* Bi<sub>3</sub>SbPO<sub>4</sub>Cl (Cm, #8): PBE formation energy from the elements -0.94 eV/atom
* W2Mo2Se3STe4, sheet: PBEsol (remark: doubtful: it includes the strain energy of another functional's geometry) formation energy from the elements -0.41 eV/atom